Computed values

Within r2SCAN, interstitial F at the As core of the perfect 60° dislocation in GaAs (space group F-43m) (Burgers vector 1/2⟨110⟩, line along ⟨110⟩, glide plane (111), core structure: glide set, with a 5/7 ring and a single period, one defect per 16.0 Å of line) is found to have a distance from F to its nearest atom (at the core, charge +1) of 1.93 Å, a Löwdin charge of F (at the core, charge +1) of -0.50 e, a distance of its best site from the core's centre (charge +1) of 1.3 Å and an excess Voronoi volume of its best site in the clean core (charge +1) of 4.4 %.